Calculated properties

r²SCAN+rVV10 gives tetragonal (P42/nmc) HfO2 with Ba on 6.25% of the cation sites and compensating vacancies on 3.12% of the O sites (clamped to the polar phase's (111) plane at 0% biaxial strain, in its own lowest orientation, one quasi-random Hf30Ba2O62 cell) (remark: this method missed its lab check; the tetragonal cell is distorted, and is tetragonal only on average) an ε$_{r}$^S (static, mean) of 28.1, a static ε^S$_{33}$ in the film frame, fourfold axis at ~55° to the film normal of 28.4, a smallest principal component of the clamped static dielectric tensor of 22.6, a middle eigenvalue of the static dielectric tensor at fixed strain of 28.8 and an ε$_{max}$^S (static, largest principal value) of 33.0.
CCSD(T)//ωB97X-D3(BJ) gives the isolated-molecule dissociation V(iPr)Cl$_{3}$ → VCl$_{3}$ + iPr (remark: not checked against measurements; some of this molecule's thresholds have a large triples correction) a bond dissociation energy (BDE) at 0 K of 1.91 eV.
optB88-vdW//rev-vdW-DF2 gives adsorbed CH$_{3}$CHOH on Mo(110) with preadsorbed O at 10.7 atoms/nm² (in-plane cell area 1.12 nm²) (remark: the same calculation in rev-vdW-DF2 missed its lab check on clean surfaces; the layer has a lower arrangement that the search missed) a formation energy taking CH$_{4}$(g), H$_{2}$O(g) and H$_{2}$(g) as reference states of 1.07 eV.
LAK on r²SCAN geometries predicts that an O atom (neighbours In at 2.12 Å (which has 6 O), In at 2.14 Å (3 O), Zn at 2.15 Å (4 O), In at 2.20 Å (5 O); 2.47 Å from the defect) at an O vacancy with one H 3.6 Å away (charge 0; as H on metal; the missing O was bonded to 3 In; the metals nearest to the vacant site are In at 2.0 Å, In at 2.0 Å, In at 2.7 Å, In at 3.4 Å and In at 3.5 Å) in amorphous In-Zn oxide (In:Zn = 2:1) (remark: a learned potential made the glass; it may ionize in a larger cell; this form is never the stable one in HSE06) has a local s spin magnetization inside the PAW sphere of 0.003 electrons and a n$_{p}$↑ − n$_{p}$↓ within the atomic PAW sphere of 0.042 electrons.